Calculated properties

With B3LYP-D4/C-PCM with no outer waters, we obtain for [Sn(C6H6O7)(H2O)](aq) (distorted seesaw, singlet, ligand bound by 1 alcohol OH and 2 carboxyl O, protonated at carboxyl O and coordinated alcohol O; ligand, in any protonation state: citrate) a highest harmonic wavenumber of 3816 cm-1.
Calculations on [RuO2(C3H3O4)(OH)(H2O)](aq) (trigonal bipyramidal, triplet, ligand bound by 1 carboxyl O, protonated at carboxyl O; ligand, in any protonation state: malonate) with B3LYP-D4/C-PCM with no outer waters yield a highest harmonic wavenumber of 3773 cm-1.
With B3LYP-D4/C-PCM with no outer waters, we obtain for the [VOF2(OH)2]²⁻ dianion in the aqueous phase (distorted trigonal bipyramidal, doublet) a highest harmonic wavenumber of 3788 cm-1.
With B3LYP-D4/C-PCM with no outer waters, we obtain for aqueous [Ba(C6H4O2)(H2O)6] (distorted dodecahedral, singlet, ligand bound by 2 phenolic O; ligand, in any protonation state: catecholate) a highest harmonic wavenumber of 3846 cm-1.
With B3LYP-D4/C-PCM with no outer waters, we obtain for [Hf(C6H6NO6)(OH)(H2O)3](aq) (dodecahedral, singlet, ligand bound by 1 amine N and 3 carboxyl O; ligand, in any protonation state: nitrilotriacetate) a highest harmonic wavenumber of 3838 cm-1.